DFT results

## Ti₂Zr₂C₃ in C2/m, #12
DFT (r2SCAN) results
volume: 13.4 Å³/atom